[r2SCAN on HSE06 geometries] Si (elemental silicon), Sn_Si–Zn_Si complex, charge -1, spin 1/2, about C3v symmetry, nucleus: Si with 4 Si at 2.35 to 2.36 Å, 5.99 Å from the atom with the most spin, mean of 3 alike: Voronoi spin population of the atom = 0.013 electrons
[HSE06] 4H-carborundum, Tiᵢ center, 4H polytype, charge 0, spin 1, about Cs symmetry, nucleus: Si with 4 C at 1.79 to 1.99 Å and 1 Ti at 2.22 Å, 2.22 Å from the atom with the most spin, mean of 2 alike (remark: the ground state is unsure): Voronoi spin population of the atom = 0.058 electrons, PAW-sphere s spin population of the atom = 0.002 electrons, atomic p spin population ρp (PAW sphere) = 0.011 electrons, d contribution to the site's PAW-sphere spin magnetisation = 0.019 electrons
[HSE06] monoclinic ZrO2 (space group P21/c), Cl on O's site next to a vacancy of O, charge -2, spin 1/2, on the O site with 4 Zr at a mean 2.21 Å and the O site with 3 Zr at a mean 2.09 Å, about C1 symmetry, nucleus: Zr with 7 O at 2.06 to 2.25 Å, 3.44 Å from the atom with the most spin: Voronoi spin population of the atom = 0.009 electrons, PAW-sphere s spin population of the atom = 0.002 electrons, d contribution to the site's PAW-sphere spin magnetisation = 0.006 electrons
[PBEsol on HSE06 geometries] beta-trisilicon tetranitride (space group No. 176), Taᵢ center, charge +3, spin 1, about S6 symmetry, nucleus: Si with 4 N at 1.71 to 1.80 Å, 3.48 Å from the atom with the most spin, mean of 6 alike: Voronoi spin population of the atom = 0.006 electrons
[DD-PBE0 on HSE06 geometries] baddeleyite-type hafnium(IV) oxide, Hᵢ–Hᵢ complex, charge +1, spin 1/2, about C1 symmetry, nucleus: Hf with 7 O at 2.03 to 2.28 Å, 3.55 Å from the atom with the most spin (remark: this charge is never the stable one): Voronoi spin population of the atom = 0.012 electrons
[r2SCAN on HSE06 geometries] zinc-blende Si₀.₅Ge₀.₅, Va_Ge–Va_Si complex, an ordered alloy, charge +1, spin 1/2, about Cs symmetry, nucleus: Si with 4 Ge at 2.39 to 2.42 Å, 3.94 Å from the atom with the most spin, mean of 2 alike: Voronoi spin population of the atom = 0.025 electrons
[PBEsol on HSE06 geometries] monoclinic InGaZnO₄ (indium gallium zinc oxide) (space group No. 10), P_O center, Ga and Zn ordered in rows, charge +2, spin 1/2, on the O site with 2 Ga and 2 Zn at a mean 2.03 Å, about C1 symmetry, nucleus: P with 1 O at 1.61 Å, 1 Zn at 2.30 Å and 2 Ga at 2.32 Å, part of the defect and with the most spin (remark: this charge is never the stable one): Voronoi spin population of the atom = 0.429 electrons
[DD-PBE0 on HSE06 geometries] tetragonal HfSiO₄ (hafnium(IV) silicate) (space group No. 141), Va_Si center, charge -1, spin 1/2, about C1 symmetry, nucleus: Hf with 8 O at 2.08 to 2.26 Å, 3.08 Å from the atom with the most spin: Voronoi spin population of the atom = 0.003 electrons
[r2SCAN on HSE06 geometries] alpha-quartz silicon(IV) oxide, C_Si–Ge_Si complex, charge +1, spin 1/2, about C1 symmetry, nucleus: C with 3 O at 1.27 to 1.28 Å, part of the defect, 2.48 Å from the atom with the most spin: Voronoi spin population of the atom = -0.001 electrons
[HSE06] monoclinic ordered Hf₀.₅Zr₀.₅O₂ (space group No. 7), Ti_Hf center, polar orthorhombic phase, Hf and Zr in alternate (001) planes, charge +1, spin 1/2, about C1 symmetry, nucleus: Hf with 7 O at 2.09 to 2.24 Å, 2.13 Å from the atom with the most spin (remark: a lower, rearranged state exists): Voronoi spin population of the atom = -0.008 electrons, atomic p spin population ρp (PAW sphere) = -0.001 electrons, d contribution to the site's PAW-sphere spin magnetisation = -0.007 electrons
[PBEsol on HSE06 geometries] alpha-Al2O3 (space group R-3c), F on O's site next to a vacancy of O, charge 0, spin 1/2, about C1 symmetry, nucleus: Al with 4 O at 1.84 to 1.97 Å and 1 F at 2.07 Å, 2.62 Å from the atom with the most spin: Voronoi spin population of the atom = 0.218 electrons